Simulation summary

Crystal; Space group; System; Functional; Remark; Result
wurtzite GaN co-doped with Zn (16.7% of cation sites) and Zr (16.7% of cation sites); -; (0001) film, in-plane biaxial strain +2%, a single quasi-random Ga32Zn8Zr8N48 configuration; DFT (LDA); not checked against measurements; kt² 14.1 %
pseudomorphic Ta overlayer on Os(0001); -; 3 atomic layers; r²SCAN+rVV10; -; "work function Φ 5.48 eV; minimum first-layer–substrate Os distance 2.85 Å; net Bader charge per atom of the first layer 0.38 e; magnitude of the Hirshfeld spin moment per top-layer atom 0.00 Bohr magnetons; d-band center of the topmost atomic layer (EF = 0) 1.05 eV"
CHCHCCH2O + O → CCHCCH2O + OH reaction with all species adsorbed on Ru(10-11); -; -; harmonic transition-state theory on optB88-vdW//rev-vdW-DF2; the same calculation in rev-vdW-DF2 missed its lab check on barriers; "log10 of the forward rate constant in s⁻¹ at 200 °C, per site at unit coverages -0.3; log10 of the forward rate constant in s⁻¹ at 300 °C, per site at unit coverages 2.1; log10 of the forward rate constant in s⁻¹ at 400 °C, per site at unit coverages 3.7; log10 kb (s⁻¹ per site, unit coverages) at 300 °C 6.5"
cation–anion codoped Pca2₁ HfO2 (Ta on 12.5% of cation sites, N on 6.25% of anion sites); -; σ = 0, Hf28Ta4O60N4 SQS (one configuration), monodomain, direction 1 = longest axis, direction 3 = +P defined from the fluorite structure; DFT-PBEsol; not checked against measurements; "stiffness tensor element c11 399 GPa; stiffness tensor element c22 407 GPa; stiffness tensor element c33 406 GPa; stiffness tensor element c23 138 GPa; stiffness tensor element c13 121 GPa; stiffness tensor element c12 152 GPa"
Mo-site W in free-standing 2H-MoSe2 single layer; -; -; rev-vdW-DF2; not checked against measurements; formation energy of the neutral defect, referenced to bcc W and bcc Mo 0.35 eV
low-density non-crystalline InGaZnO4 (mass density 5.24 g/cm³); -; "In atom (bonded to 5 O; 3.88 Å from the defect) at interstitial H (charge -1; as H on metal; nearest metals Zn at 1.6 Å, Zn at 1.7 Å, In at 3.3 Å, Zn at 3.4 Å and Zn at 3.4 Å)"; LAK on r²SCAN geometries; "such values missed their lab check, which had only other elements; a learned potential made the glass; usually not the lowest form at this charge"; ¹¹⁵In quadrupole coupling C_Q (eQV_zz/h) 143 MHz
TaCp(CO) adsorbed on Si-terminated TaSi2(10-12); -; -; rev-vdW-DF2; the surface itself rearranges; "q_ads (Bader) -0.80 e; ΔΦ (after minus before adsorption) at one adsorbate per 1.53 nm² -0.64 eV; highest adsorbate normal-mode frequency (harmonic approximation) 3158 cm-1"
ordered Hf0.5Zr0.5O2; Pc, monoclinic; substitutional La impurity at the Zr site, polar orthorhombic phase, Hf and Zr in alternate (001) planes, charge +1, spin 1, about C1 symmetry, nucleus: Zr with 7 O at 2.02 to 2.28 Å, 6.76 Å from the atom with the most spin; DFT-HSE06; "a lower, rearranged state exists; the defect's images may have set the spin's place; the isotropic part is numerically unsure by about 3 MHz; the isotropic part lacks core polarization"; "smallest-magnitude principal value of the ⁹¹Zr hyperfine tensor 7.41 MHz; intermediate-magnitude principal value of the ⁹¹Zr hyperfine tensor 8.38 MHz; largest-magnitude principal value of the ⁹¹Zr hyperfine tensor 8.94 MHz"
4H-SiC; P63mc; interstitial Ta, net spin 1 μB at charge 0 and 0 μB at charge -1; DD-r²SCAN; -; "ΔQ (0/-1) 1.04 amu^½ Å; maximum displacement of any atom between the q = 0 and q = -1 geometries 0.09 Å"
Si0.5Ge0.5(100)-(2×1), initially with one H on each dimer atom, in which 3.3 H per nm² have been swapped for Cl; -; A = 1.23 nm² per surface cell; r²SCAN+rVV10; "one random arrangement of the alloy; this method missed its lab check on level shifts"; "Ev of the slab relative to E_vac -5.68 eV; LUMO energy of the slab with respect to the vacuum level -4.29 eV"
reaction Co(Me-amd)2(g) → Co(s) + 2 CH3CN(g) + C2H4(g) + 2 HCN(g) + 3 H2(g); -; Me-amd: N,N'-dimethylacetamidinate; RPBE//rev-vdW-DF2; this method missed its lab check, putting depositions too far uphill; "ΔE_elec of reaction 3.56 eV; ΔG at 200 °C with each gas at 1 bar -2.07 eV; ΔG at 300 °C with each gas at 1 bar -3.03 eV; ΔG at 400 °C with each gas at 1 bar -4.00 eV"
t-HfO2 (001) slab in vacuum (P42/nmc, 6 cation layers); -; indexed using lattice constants 3.6 × 3.6 × 5.2 Å, double-sided O adsorption as peroxo species, +2 O per face per lateral cell of 25 Å²; r²SCAN+rVV10; "not checked against measurements; it may have no barrier to the lower form; only metastable; the k-mesh can miss a band edge"; "depth of the valence band maximum below the higher of the two surface vacuum levels 7.78 eV; ionisation potential referenced to the lower of the two faces' vacuum levels 6.24 eV; electron affinity of the surface with the higher vacuum level 5.12 eV; E_vac − E_CBM on the side where the vacuum level is lower 3.58 eV; computed band gap Eg (counting any surface states) 2.66 eV"
nickel monoaluminide; Pm-3m, cubic; unsupported (110) film with a thickness of 3.04 nm, made, 15 atomic layers thick, top surface covered by an ordered hydrogen overlayer at 8.6 atoms nm⁻²; DFT-r2SCAN; -; N(EF) per atom of the conductor 0.385 states/(eV atom)
gaseous Co(SiH3); -; name: (silyl)cobalt; ωB97M-V without VV10//ωB97X-D3(BJ); -; dipole moment 3.33 D
tantalum nitride; Fm-3m, cubic; random substitution of nitrogen by carbon, defect-to-lattice-site ratio 2.9:100, corresponding to 6% of the nitrogen positions; DFT-PBEsol; the perfect host distorts too; "smallest nearest-neighbour separation between carbon atoms 3.06 Å; smallest separation between any carbon atom and its nearest nitrogen neighbour 2.90 Å; smallest separation between any carbon atom and its nearest tantalum neighbour 2.13 Å; smallest nearest-neighbour separation between nitrogen atoms 2.79 Å; smallest separation between any nitrogen atom and its nearest tantalum neighbour 2.12 Å; smallest nearest-neighbour separation between tantalum atoms 2.78 Å"
CCCC/γ-TiAl(110) (Al-terminated); -; -; optB88-vdW//rev-vdW-DF2; the same calculation in rev-vdW-DF2 missed its lab check; E_f (vs. CH4(g), H2(g)) 5.44 eV
gas-phase reaction SiH3(NEt2) → SiH2(NEt2) + H; -; -; a collision-limit estimate on CCSD(T)//PBE0-D3(BJ); not checked against measurements; "upper-limit estimate of log10(k∞ / s⁻¹) at T = 200 °C -24.3; upper-limit estimate of log10(k∞ / s⁻¹) at T = 300 °C -17.1; upper-limit estimate of log10(k∞ / s⁻¹) at T = 400 °C -12.0"
CoSi2; Fm-3m; free-standing 0.75 nm thick (110) film, 4 atomic layers, with 5 Cl atoms/nm² adsorbed in an ordered layer on the top face, 300 K, current along [1-10]; DFT-r2SCAN; not checked against measurements; "width-normalised Sharvin conductance GSh/W 5.04 G₀/nm; ballistic conductance per unit cross-sectional area 0.519 ×10¹⁵ S/m²; Sharvin conductance per unit area relative to the bulk value 0.650; CRTA conductivity divided by the bulk value at identical τ 0.375; ballistic conductance normalised by that of the bare film for the same transport direction 0.694"
cubic Laves phase HfMo2; -; -; LAK; not checked against measurements; product of bulk resistivity and electron mean free path, ρ₀λ, for constant mean free path 12.4 ×10⁻¹⁶ Ω m²
amorphous TiO2 film surface with an areal OH density of 4.1/nm²; -; "reaction [C2H5O]* + Ru(tmm)(CO)3 → [C2H5O]Ru(tmm)(CO)2* + CO (Ru(tmm)(CO)3 = tricarbonyl(trimethylenemethane)ruthenium) at a full inhibitor layer of ethanol (bound by EtOH + OH* → C2H5O* + H2O; 4.1 per nm²), 1.46 nm² supercell, gas pressure 10 Pa"; transition-state theory on ωB97M-V//r²SCAN+rVV10; "not checked against measurements; an unconfirmed saddle; one patch of a glass that a learned potential made; the separated products may be too high; with estimated vibrations"; "log10 of net reaction events per site per second at 150 °C, disregarding competing reactions -11.3; log10 of net reaction events per site per second at 250 °C, disregarding competing reactions -9.3; log10 of net reaction events per site per second at 350 °C, disregarding competing reactions -8.0"
gaseous TaCl4(NEtMe); -; name: tetrachloro(ethylmethylamido)tantalum; ωB97M-V without VV10//ωB97X-D3(BJ); -; dipole moment 4.74 D
near-interface P_In in a HfO2/InP(001) stack with an In-terminated InP surface; -; 3.6 Å into the InP from interface 1, the upper cation-terminated (001) face of InP against HfO2, at a site bonded to 4 P; HISS; "one site in one model; shallow levels aren't counted; includes a wider rearrangement of the stack; its depth differs with its charge"; "q(EF = E_VBM), InP 2 e; lowest-energy charge state with the Fermi level at the InP CBM 0.00 e"
AlCl3/Nb(110), clean surface; -; 0.81 intact molecules per nm²; r²SCAN+rVV10; "this method missed its lab check; counts from the monomer, though the vapour can be largely dimers; at best metastable, as a reacted form is lower in r2SCAN+rVV10"; adsorption energy (negative if bound) -2.70 eV
CH3C(CH)N* fragmentation step giving CH3CN* + CH* on an W(110) slab; -; -; RPBE//rev-vdW-DF2; -; activation barrier relative to the adsorbed reactant 0.71 eV